First-principles data

With RPBE-D3//r2SCAN+rVV10, we obtain for atomic N adsorbed on fluorinated monoclinic HfO2(001), with 7.6 bridging F per nm² (coverage 0.95 per nm²) (remark: not checked against measurements; one of several forms of this termination; the surface is metastable, as it has a lower form; a bond of the surface opens) an adsorption energy, negative when adsorption is favourable of -1.69 eV and an E(adsorbate/surface) − E(surface) − ½E(N2) of 3.37 eV. With r2SCAN+rVV10, we obtain for AlMe3 adsorbed on bare W(110) (coverage 0.88 per nm², intact) (remark: this method missed its lab check; counts from the monomer, though the vapour can be largely dimers; at best metastable, as a reacted form is lower in r2SCAN+rVV10) an adsorption energy, negative when adsorption is favourable of -2.25 eV. Calculations on SiCl4/Ru(0001), clean surface (coverage 0.99 per nm², intact) with RPA@PBEsol//r2SCAN+rVV10 (remark: not checked against measurements; at best metastable, as a reacted form is lower in r2SCAN+rVV10) yield an adsorption energy, negative when adsorption is favourable of -0.37 eV. Calculations on CH3C(O)CHCCH2 adsorbed on Si-terminated NiSi2(111) with RPBE//rev-vdW-DF2 (remark: the same calculation in rev-vdW-DF2 missed its lab check) yield a surface binding energy of the adsorbate, Eb (negative if bound) of -1.54 eV and a formation energy (gas-phase references: CH4, H2O, H2) of 6.22 eV. With HSE06-D3//r2SCAN+rVV10, we obtain for CoCp2 adsorbed on amorphous InGaZnO4 with 6.9 OH per nm² (coverage 0.86 per nm², intact) (remark: not checked against measurements; the program warned about an electronic state; the gap nearly closes, so it's sensitive to the cell and method; one small patch, and a learned potential made the glass; the surface is metastable, as it has a lower form) an adsorption energy, negative when adsorption is favourable of -0.91 eV. Calculations on AlMe2Cl adsorbed on bare 4H-SiC(11-20) (coverage 0.93 per nm², intact) with RPA+rSE@PBEsol//r2SCAN+rVV10 (remark: not checked against measurements; counts from the monomer, though the vapour can be largely dimers) yield an adsorption energy, negative when adsorption is favourable of -3.20 eV. Calculations on NO on amorphous SiO2 with 4.1 Si-CH3 groups/nm² (coverage 0.69 per nm², intact) with r2SCAN+rVV10 in VASP (remark: not checked against measurements; one small patch, and a learned potential made the glass; at best metastable, as a reacted form is lower in r2SCAN+rVV10) yield an adsorption energy, negative when adsorption is favourable of -0.25 eV. Calculations on C2H6 adsorbed on TiN(111) with a full monolayer of NH at the next N lattice sites (coverage 1.08 per nm², intact) with r2SCAN+rVV10 (remark: not checked against measurements; an idealized termination) yield an adsorption energy, negative when adsorption is favourable of -0.23 eV. Calculations on CO adsorbed on Mo(110), with half a layer of O in threefold hollows (2×1) (coverage 0.89 per nm², intact) with vdW-DF2 (remark: not checked against measurements) yield an adsorption energy, negative when adsorption is favourable of -0.83 eV. With r2SCAN+rVV10, we obtain for acetylacetone (enol) adsorbed on Si(100)-(2×1), with one Cl on each dimer atom (coverage 0.85 per nm², intact) (remark: not checked against measurements) an adsorption energy, negative when adsorption is favourable of -0.39 eV. With rev-vdW-DF2//r2SCAN+rVV10, we obtain for NF3(ads) on freestanding ML-MoS2 (coverage 0.72 per nm², intact) (remark: not checked against measurements) an adsorption energy, negative when adsorption is favourable of -0.15 eV. With HSE06-D3//r2SCAN+rVV10, we obtain for SiCl4 adsorbed on hydroxylated bixbyite In2O3(111), with 3.4 bridging OH per nm² (coverage 0.56 per nm², intact) (remark: not checked against measurements; partly dissociated, with a bond stretched by over 18%; at best metastable, as a reacted form is lower in r2SCAN+rVV10; a bond of the surface opens) an adsorption energy, negative when adsorption is favourable of -1.73 eV. Calculations on SiMe2(OMe)2 adsorbed on hydroxylated α-Al2O3(0001), with 15.3 bridging OH per nm² (coverage 0.73 per nm², intact) with HSE06-D3//r2SCAN+rVV10 (remark: not checked against measurements) yield an adsorption energy, negative when adsorption is favourable of -0.88 eV. With rev-vdW-DF2, we obtain for SiBr3Cl adsorbed on Si-terminated tetragonal WSi2(112) (remark: this method missed its lab check) a surface binding energy of the adsorbate, Eb (negative if bound) of -0.52 eV and a formation energy relative to HCl(g), SiH4(g), HBr(g) and H2(g) of -3.55 eV. Calculations on N2O/Ir(111), clean surface (coverage 0.98 per nm², intact) with rev-vdW-DF2 (remark: the same calculation in r2SCAN+rVV10 missed its lab check; at best metastable, as a reacted form is lower in r2SCAN+rVV10) yield an adsorption energy, negative when adsorption is favourable of -0.48 eV. With optB88-vdW//rev-vdW-DF2, we obtain for tmeda adsorbed on Co/Si-terminated CoSi(100) (tmeda: tetramethylethylenediamine) (remark: the same calculation in rev-vdW-DF2 missed its lab check) a surface binding energy of the adsorbate, Eb (negative if bound) of -2.11 eV and a formation energy (gas-phase references: CH4, NH3, H2) of 3.60 eV.